Simulation summary

Formula  Space group  Case  Functional  Remark  Binding energy to the step (from its best terrace site to its best step site, positive if it gathers at steps) [eV]  Change in the step energy per length (on moving the Co from the terrace to the step) [meV/Å]  Log10 of the ratio of its best step site's occupancy to its best terrace site's (dilute Boltzmann estimate at 25 °C)  Log10 of the ratio of its best step site's occupancy to its best terrace site's (dilute Boltzmann estimate at 200 °C)  Log10 of the ratio of its best step site's occupancy to its best terrace site's (dilute Boltzmann estimate at 400 °C)
Cu  Fm-3m  solute Co on the (111) surface, unreconstructed, with the B step (close-packed, with a triangular microfacet), on the vicinal (332) surface with terraces 11.7 Å wide, one Co per 7.6 Å of step  DFT-PBEsol  the same calculation in r2SCAN+rVV10 missed its lab check  0.20  -26  3.3  2.1  1.5